We ran DFT (r2SCAN) on Ba2SrIn2O6 (No. 139) and found that its dNN(In–O) is 2.09 Å, its dNN(Ba–O) is 2.57 Å and its dNN(Sr–O) is 2.64 Å.

When Ca2Cu(PO4)2 (No. 12) is calculated with DFT (r2SCAN), the dNN(P–O) is 1.52 Å, the dNN(Cu–O) is 1.93 Å and the dNN(Ca–O) is 2.33 Å.

We ran DFT (r2SCAN) on NiV3S6 (No. 2) and found that its dNN(V–S) is 2.31 Å and its dNN(Ni–S) is 2.38 Å.

We ran r2SCAN+rVV10 on CuIn2PSe2 (No. 119) and found that its dNN(Cu–Se) is 2.42 Å and its dNN(In–P) is 2.54 Å.

We ran DFT (r2SCAN) on Ag2CdGeS4 (Pna21) and found that its dNN(Ge–S) is 2.22 Å, its dNN(Ag–S) is 2.52 Å and its dNN(Cd–S) is 2.53 Å.

We ran DFT (r2SCAN) on CaRh3B2 (P6/mmm) and found that its dNN(Rh–B) is 2.17 Å and its dNN(Ca–Ca) is 2.91 Å.

When Sc2MgN (No. 194) is calculated with DFT (r2SCAN), the dNN(Sc–N) is 2.22 Å and the dNN(Mg–Mg) is 3.22 Å.

We ran DFT (r2SCAN) on SrBiCuOSe2 (No. 11) and found that its dNN(Bi–O) is 2.07 Å, its dNN(Sr–O) is 2.48 Å and its dNN(Cu–Se) is 2.49 Å.

When Sr2La2O5 (Cmce) is calculated with DFT (r2SCAN), the dNN(La–O) is 2.35 Å and the dNN(Sr–O) is 2.51 Å.

When Fe2HfSi (No. 225) is calculated with DFT (r2SCAN), the dNN(Fe–Hf) is 2.53 Å and the dNN(Fe–Si) is 2.53 Å.

When β-PbO2 (P42/mnm) is calculated with DFT (r2SCAN), the dNN(Pb–O) is 2.17 Å.

When SmTiO3 (Pnma) is calculated with r2SCAN+U, the dNN(Ti–O) is 2.03 Å and the dNN(Sm–O) is 2.31 Å.

We ran DFT (r2SCAN) on YBiV2O8 (No. 119) and found that its dNN(V–O) is 1.71 Å, its dNN(Y–O) is 2.33 Å and its dNN(Bi–O) is 2.36 Å.

We ran r2SCAN+U on spinel CdCr2O4 and found that its dNN(Cr–O) is 2.01 Å and its dNN(Cd–O) is 2.14 Å.

When PTeO5 (No. 62) is calculated with DFT (r2SCAN), the dNN(P–O) is 1.53 Å and the dNN(Te–O) is 1.95 Å.

When Bi4Nb2O11 (No. 2) is calculated with DFT (r2SCAN), the dNN(Nb–O) is 1.88 Å and the dNN(Bi–O) is 2.08 Å.

When RhPO4 (No. 74) is calculated with DFT (r2SCAN), the dNN(P–O) is 1.49 Å and the dNN(Rh–O) is 2.01 Å.

When Th2Ta6O19 (No. 193) is calculated with DFT (r2SCAN), the dNN(Ta–O) is 1.91 Å and the dNN(Th–O) is 2.31 Å.

We ran r2SCAN+rVV10 on elpasolite Cs2NaYBr6 (No. 225) and found that its dNN(Y–Br) is 2.77 Å, its dNN(Na–Br) is 2.84 Å and its dNN(Cs–Br) is 3.96 Å.

When KSnPS4 (No. 14) is calculated with DFT (r2SCAN), the dNN(P–S) is 2.01 Å, the dNN(Sn–S) is 2.72 Å and the dNN(K–S) is 3.23 Å.

We ran r2SCAN+U on V4O9 (No. 62) and found that its dNN(V–O) is 1.58 Å.

We ran DFT (r2SCAN) on Y15HfO24 (No. 5) and found that its dNN(Hf–O) is 2.07 Å and its dNN(Y–O) is 2.23 Å.

When Zn2Sn3O8 (No. 12) is calculated with DFT (r2SCAN), the dNN(Zn–O) is 1.97 Å and the dNN(Sn–O) is 2.04 Å.

We ran r2SCAN+rVV10 on HgAsP (R3m) and found that its dNN(As–P) is 2.37 Å and its dNN(Hg–Hg) is 3.41 Å.